Task: estimate the PET-OMat-S (machine-learned potential) result for the Ir-Cu compound IrCu3 (Fm-3m) (on the lattice of CoCu3) (remark: without LO-TO splitting).
Answer: highest optical phonon frequency at Γ 256 1/cm